formula; space group; functional; excess of the minimum direct energy gap over Eg (DFT, TASK functional) [eV]
AlCOSc; R3̄m; TASK; 0.78
Sr2La2O5; Cmcm; TASK; 0.10
AgGaO₄Si; R3c; TASK; 0.00
SSb₂Se₂; R3̄m; TASK; 0.00